First-principles data

With an independent-particle absorption spectrum (r2SCAN+rVV10, shifted to HSE06's gap), we obtain for WTeO$_5$ (P2$_1$) (gap: HSE06, wavelength: 589, thickness: 500) a reciprocal dispersive power of 17.9.

Calculations on Li2SeCl6 (P1) (gap: HSE06, wavelength: 589, thickness: 500) with an independent-particle absorption spectrum (r2SCAN+rVV10, shifted to HSE06's gap) yield a reciprocal dispersive power of 10.7.

With an independent-particle absorption spectrum (r2SCAN+rVV10, shifted to HSE06's gap), we obtain for SiSe$_2$ (I$\bar{4}$2d) (gap: HSE06, wavelength: 589, thickness: 500) a reciprocal dispersive power of 13.8.

Calculations on Tl$_2$TiF$_6$ (P$\bar{3}$m1) (gap: HSE06, wavelength: 225, thickness: 500) with an independent-particle absorption spectrum (r2SCAN+rVV10, shifted to HSE06's gap) yield a reciprocal dispersive power of 33.3.

Calculations on SrHI (P4/nmm) (gap: HSE06, wavelength: 532, thickness: 500) with an independent-particle absorption spectrum (r2SCAN, shifted to HSE06's gap) yield a reciprocal dispersive power of 23.1.

With an independent-particle absorption spectrum (r2SCAN+D4, shifted to HSE06's gap), we obtain for WO2Cl2 (Fmm2) (remark: on HSE06's gap) a reciprocal dispersive power of 11.8.

Calculations on GaSbO$_4$ (Cmmm) (gap: HSE06, wavelength: 589, thickness: 500) with an independent-particle absorption spectrum (r2SCAN, shifted to HSE06's gap) yield a reciprocal dispersive power of 35.8.

Calculations on Sr$_2$H$_2$ICl (P4mm) (gap: HSE06, wavelength: 1064, thickness: 500) with an independent-particle absorption spectrum (r2SCAN, shifted to HSE06's gap) yield a reciprocal dispersive power of 28.1.

Calculations on Ba$_2$CdI$_3$Br$_3$ (P31m) (gap: HSE06, wavelength: 589, thickness: 500) with an independent-particle absorption spectrum (r2SCAN+rVV10, shifted to HSE06's gap) yield a reciprocal dispersive power of 13.1.

Calculations on RbTiIO$_6$ (P312) with an independent-particle absorption spectrum (r2SCAN, shifted to G0W0's gap) yield a reciprocal dispersive power of 36.2, a variation of the optical absorption onset with polarisation of 0.16 eV, a photovoltaic efficiency limit for an absorber thickness of 500 nm of 0.0 %, an α(315 nm) of 0.00 per μm, a birefringence Δn at 315 nm of 0.178 and a refractive index at 315 nm of 1.92.

With an independent-particle absorption spectrum (PBE, shifted to HSE06's gap), we obtain for KGaS$_2$ (I$\bar{4}$2d) (gap: HSE06, wavelength: 1064, thickness: 500) a reciprocal dispersive power of 16.3.

With an independent-particle absorption spectrum (r2SCAN, shifted to G0W0's gap), we obtain for anatase TiO$_2$ a reciprocal dispersive power of 19.3, a variation of the optical absorption onset with polarisation of 0.62 eV, a photovoltaic efficiency limit for an absorber thickness of 500 nm of 0.0 %, an α(315 nm) of 0.00 per μm, a birefringence Δn at 315 nm of 0.203 and a refractive index at 315 nm of 2.84. Measurements on it find a size of the birefringence of 0.07 (anatase, single crystal, at 589 nm) and a refractive index of 2.49 (anatase, visible).

Calculations on α-Al2O3 (R-3c) with r2SCAN with independent particles and HSE06's gap yield a reciprocal dispersive power of 94.6.

Calculations on CsLuF$_4$ (Cmcm) (gap: HSE06, wavelength: 589, thickness: 500) with an independent-particle absorption spectrum (r2SCAN, shifted to HSE06's gap) yield a reciprocal dispersive power of 96.8.

With an independent-particle absorption spectrum (PBEsol, shifted to HSE06's gap), we obtain for Hg$_2$B$_5$O$_9$Cl·H$_2$O (P1) (gap: HSE06, wavelength: 532, thickness: 500) a reciprocal dispersive power of 30.8.

Calculations on NaSr$_4$B$_3$N$_6$ (Im$\bar{3}$m) (gap: HSE06, wavelength: 589, thickness: 500) with an independent-particle absorption spectrum (r2SCAN, shifted to HSE06's gap) yield a reciprocal dispersive power of 25.1.

With an independent-particle absorption spectrum (r2SCAN+rVV10, shifted to HSE06's gap), we obtain for RbSn$_2$F$_5$ (Cm) (remark: on HSE06's gap) a reciprocal dispersive power of 8.4 and an α(240 nm) of 57.96 per μm.

With an independent-particle absorption spectrum (r2SCAN+rVV10, shifted to HSE06's gap), we obtain for Ge$_2$ON$_2$ (Cmc2$_1$) (gap: HSE06, wavelength: 589, thickness: 500) a reciprocal dispersive power of 39.8.

With r2SCAN with independent particles and HSE06's gap, we obtain for zircon-type ScPO$_4$ (I4$_1$/amd) a reciprocal dispersive power of 56.5.

Calculations on Ba(N$_3$)Cl (P2$_1$/m) (gap: HSE06, wavelength: 589, thickness: 500) with an independent-particle absorption spectrum (r2SCAN, shifted to HSE06's gap) yield a reciprocal dispersive power of 30.6.

Calculations on GaBr$_2$O$_4$(ClO$_2$) (P1) (gap: HSE06, wavelength: 589, thickness: 500) with an independent-particle absorption spectrum (r2SCAN, shifted to HSE06's gap) yield a reciprocal dispersive power of 28.8.

Calculations on CdCN$_2$ (R$\bar{3}$m) (gap: HSE06, wavelength: 589, thickness: 500) with an independent-particle absorption spectrum (r2SCAN, shifted to HSE06's gap) yield a reciprocal dispersive power of 27.7.

Calculations on monoclinic ScOF (gap: HSE06, wavelength: 589, thickness: 500) with an independent-particle absorption spectrum (r2SCAN, shifted to HSE06's gap) yield a reciprocal dispersive power of 48.5.